Task: estimate the r²SCAN result for the recoil ejection of SiCl from the surface of HCl/Si(100) at a coverage of 1.7 HCl per nm² (starting from the clean p(2×2) buckled-dimer surface) (kick along the outward normal to the group SiCl as a whole, which has 3 Si-Si bonds to the surface and whose Si lies 1.94 Å below the highest atom, 1.18 nm² cell at 0 K) (remark: Bader's method divides the host's own bonds unreliably).
Answer: pre-kick Bader charge of the kicked Si 0.67 e and avg. Bader charge (bonded Si neighbors, pre-kick) 0.23 e